DFT results

Task: estimate the DFT (r2SCAN) result for melilite-type Nd2Be2SiO7 (remark: signs depend on the cell's orientation).
Answer: d14 coefficient 4.8 pC/N and d36 coefficient 4.0 pC/N

Q: What does DFT (r2SCAN) give for ZnGa2SeS3 [P1] (remark: signs depend on the cell's orientation)?
A: The d21 coefficient is 0.1 pC/N, the d22 coefficient is 0.2 pC/N, the d23 coefficient is -0.1 pC/N, the d24 coefficient is 0.0 pC/N, the d25 coefficient is -2.1 pC/N and the d26 coefficient is 0.2 pC/N.

Task: estimate the DFT (r2SCAN) result for LaBS3 [Pna2_1] (remark: signs depend on the cell's orientation).
Answer: d15 coefficient -10.5 pC/N, d24 coefficient -2.9 pC/N, d31 coefficient -6.5 pC/N, d32 coefficient 0.1 pC/N and d33 coefficient 3.8 pC/N

Q: What does r2SCAN+rVV10 and r2SCAN give for MgCdTe2 [Amm2] (remark: signs depend on the cell's orientation)?
A: The d15 coefficient is 3.6 pC/N, the d24 coefficient is -4.4 pC/N, the d31 coefficient is 1.0 pC/N, the d32 coefficient is -1.3 pC/N and the d33 coefficient is 0.1 pC/N.

Task: estimate the DFT (r2SCAN) result for TlZnPO4 [P2_1] (remark: signs depend on the cell's orientation).
Answer: d14 coefficient 2.2 pC/N, d16 coefficient -9.9 pC/N, d21 coefficient 5.9 pC/N, d22 coefficient 7.1 pC/N, d23 coefficient -10.7 pC/N and d25 coefficient -0.4 pC/N

Task: estimate the r2SCAN+U and HSE06 result for ScCrV2O6 (scandium chromium vanadium oxide) [P1] (remark: signs depend on the cell's orientation).
Answer: d11 coefficient -2.8 pC/N, d12 coefficient 2.6 pC/N, d13 coefficient 0.4 pC/N, d14 coefficient 3.9 pC/N, d15 coefficient 4.4 pC/N and d16 coefficient 2.6 pC/N

Task: estimate the DFT (r2SCAN) result for hexagonal WSi2 [P6_222] (remark: signs depend on the cell's orientation).
Answer: d14 coefficient -4.9 pC/N

Task: estimate the r2SCAN+rVV10 and r2SCAN result for TeSe2 [P2_1] (remark: signs depend on the cell's orientation).
Answer: d34 coefficient -36.5 pC/N and d36 coefficient 18.0 pC/N

Task: estimate the r2SCAN+U and HSE06 result for Mn2FeWO6 [P1] (remark: signs depend on the cell's orientation).
Answer: d31 coefficient 1.1 pC/N, d32 coefficient -1.9 pC/N, d33 coefficient -6.3 pC/N, d34 coefficient -3.9 pC/N, d35 coefficient -1.8 pC/N and d36 coefficient 0.7 pC/N

Task: estimate the DFT (r2SCAN) result for Ag2HgSiSe2S2 [C2] (remark: signs depend on the cell's orientation).
Answer: d14 coefficient -11.0 pC/N, d16 coefficient 12.8 pC/N, d21 coefficient 1.7 pC/N, d22 coefficient -2.8 pC/N, d23 coefficient -3.3 pC/N and d25 coefficient -27.4 pC/N

Q: What does DFT (r2SCAN) give for Sr6Bi2O11 (strontium bismuth oxide) [P1] (remark: signs depend on the cell's orientation)?
A: The d21 coefficient is 0.7 pC/N, the d22 coefficient is -1.2 pC/N, the d23 coefficient is 0.3 pC/N, the d24 coefficient is -0.6 pC/N, the d25 coefficient is -0.4 pC/N and the d26 coefficient is -2.0 pC/N.

Q: What does DFT (r2SCAN) give for AgGeBO4 [I-4] (remark: signs depend on the cell's orientation)?
A: The d14 coefficient is 0.7 pC/N, the d15 coefficient is -4.4 pC/N, the d31 coefficient is 1.7 pC/N and the d36 coefficient is -9.4 pC/N.